DFT results

* Sr2InRuO6 (C2/m): r²SCAN B_0 160 GPa
* PuH2CP2O6 (C2/m): r²SCAN B_0 49 GPa
* LaMgAuAl2 (Imm2): r²SCAN B_0 77 GPa
* Pd9AgBi2 (P4/mmm): r²SCAN B_0 147 GPa
* Zr3Cu2AuAl3 (P-62m): r²SCAN B_0 135 GPa
* LaRuGeO (P4/nmm): r²SCAN+rVV10 B_0 96 GPa
* CuAlGe (F-43m): r²SCAN B_0 102 GPa
* SrCaPtAl (R3m): r²SCAN+rVV10 B_0 30 GPa